formula; space group; theory; formation energy [eV atom⁻¹]
monoclinic Y₂PtGa₃; No. 8; DFT-r2SCAN; -1.0
tetragonal Y₂TiTaSi₂; No. 115; DFT-r2SCAN; -0.7